Simulation summary

Task: estimate the GGA-PBE result for a tungsten(111) slab (4.6 Å thick) (remark: doubtful: it includes the strain energy of another functional's geometry).
Answer: surface energy 3.53 J/m2
Measurements on W (Im-3m) find a mean surface energy of 2.8 J/m² (solid-vapor surface).

Q: What does LDA give for a (11-20) film of CdS (about 8 Å thick, with Se for the outermost S)?
A: The electron affinity is 4.57 eV.

Task: estimate the r²SCAN result for the (11-20) surface of RuPdSi4 [R-3m] (6.1 Å film).
Answer: work function 4.72 eV

Q: What does GGA-PBE give for neutral Pt on the Ti site in orthorhombic TiPtSi [Pnma] (24-atom supercell)?
A: The mean outward shift of the defect site's first shell of neighbours is 0.007 Å and the largest shift of a host atom is 0.064 Å.